DFT results

| formula | space group | method | result |
|---|---|---|---|
| FeNb2O7 | P-1 | r²SCAN+U+rVV10 | calculated density 4.79 g cm⁻³; decomposition energy (negative if stable) 37 meV/atom |
| Hf3In2Ga | I4mm | DFT (r2SCAN) | calculated density 11.03 g cm⁻³; decomposition energy (negative if stable) 56 meV/atom; cohesive energy per atom 4.77 eV atom⁻¹; total density of states (TDOS) at EF 0.51 per eV per atom |
| Ge2WO5 | Cc | DFT (r2SCAN) | calculated density 5.19 g cm⁻³; decomposition energy (negative if stable) 68 meV/atom; cohesive energy per atom 5.52 eV atom⁻¹ |
| CuMnGaO3 | P3m1 | r²SCAN+U | calculated density 5.64 g cm⁻³; decomposition energy (negative if stable) 104 meV/atom |